| formula | system | theory | remark | maximum harmonic wavenumber ν̃_max of the defect atoms, host held fixed [1/cm] | QTAIM charge of that Cl atom [e] |
|---|---|---|---|---|---|
| chlorine incorporated in place of oxygen in an amorphous In-Zn-O network (In-to-Zn ratio of 1 to 5) | charge -1, as a chloride ion, with two electrons trapped near it, with Cl bonded to Zn at 2.48 Å, Zn at 2.54 Å, Zn at 2.77 Å, In at 3.00 Å | DFT (r2SCAN) | a learned potential made the glass; the ion has left its site, so it's more like an interstitial near a neutral vacancy; in a larger cell the conduction band may take its electrons | 199 | -0.71 |